{"compound": "CuAu-type InCuTe₂", "method": "r²SCAN", "highest zone-centre vibration of the computed cell [cm⁻¹]": 178.2}
{"compound": "cubic YScAl₄", "space_group": "F4̄3m", "method": "HSE", "Poisson's ratio (Hill average)": 0.193, "longitudinal speed of sound in a polycrystal [km/s]": 7.152, "transverse speed of sound in a polycrystal [km/s]": 4.410, "elastic Debye temperature [K]": 541.1}
{"compound": "trigonal BaGaSb", "space_group": "P3m1", "method": "HSE12s", "theoretical band gap [eV]": 0.37}
{"compound": "orthorhombic Fr₃CsPt₂H₄", "space_group": "Amm2", "method": "PET-MAD-S 1.6 (machine-learned potential)", "remark": "doubtful: it relaxed to a cell whose proportions differ from the given one's by over 8%", "volume [Å³/atom]": 28.8}
{"compound": "tetragonal ordered Mg₀.₂Cd₀.₈Se₀.₄Te₀.₆", "space_group": "I4̄m2", "method": "MS-B86bl", "formation energy [eV/atom]": -0.63}
{"compound": "tetragonal NiB", "space_group": "I4₁/amd", "method": "TPSS", "theoretical band gap [eV]": 0.00, "experiment": "NiB (Cmcm): band gap 0 eV (metallic, no gap)"}
{"compound": "tetragonal Ca₄Zn", "space_group": "I4/m", "method": "optB88-vdW", "formation energy [eV/atom]": -0.13}
{"compound": "orthorhombic Mo₂Ru₂CoIrSi₆", "space_group": "Fmm2", "system": "+1.2% [010]/[001] shear strain", "method": "PET-OMAD-S (machine-learned potential)", "remark": "without LO-TO splitting", "highest zone-center phonon [cm-1]": 379}
{"compound": "tetragonal LiBeSb", "space_group": "P4/nmm", "method": "PET-MAD-S 1.6 (machine-learned potential)", "lowest optical phonon at the zone centre (negative if imaginary) [cm⁻¹]": 32.66}
{"compound": "AgAlSiSe4", "space_group": "I-4", "system": "+2% uniaxial strain along [001], other dimensions held", "method": "HSE", "theoretical band gap [eV]": 2.83}
{"compound": "monoclinic Hg₃S₂Se", "space_group": "C2/c", "method": "GGA-PBEsol", "shear modulus (Hill average) [GPa]": 11.68, "Young's modulus (Hill average) [GPa]": 29.51, "Poisson's ratio (Hill average)": 0.263, "longitudinal speed of sound in a polycrystal [km/s]": 2.087, "transverse speed of sound in a polycrystal [km/s]": 1.183}
{"compound": "hexagonal YZrIn", "space_group": "P6₃/mmc", "method": "MS1", "density of states within about 0.2 eV of the Fermi level [states/eV per atom]": 1.417}
{"compound": "rhombohedral ordered PbGe₀.₅Sn₀.₅", "space_group": "R3̄m", "method": "HSE", "bulk modulus [GPa]": 37}
{"compound": "monoclinic Li₃H₃As₂", "space_group": "Pm", "method": "HSE", "theoretical smallest direct gap [eV]": 2.558}
{"compound": "trigonal Ta₂VSiC₄", "space_group": "P3m1", "method": "MACE-MPA-0 (machine-learned potential)", "elastic constant C44 [GPa]": 41.33, "Poisson's ratio (Hill average)": 0.371, "longitudinal speed of sound in a polycrystal [km/s]": 5.703, "transverse speed of sound in a polycrystal [km/s]": 2.579, "elastic Debye temperature [K]": 372.8}
{"compound": "YTiCu", "space_group": "P4/nmm", "system": "on the lattice of YScCu", "method": "r²SCAN", "density of states within about 0.2 eV of the Fermi level [states/eV per atom]": 0.773, "spin polarisation near the Fermi level [%]": 30.31, "largest spin moment on one atom [μB]": 0.379}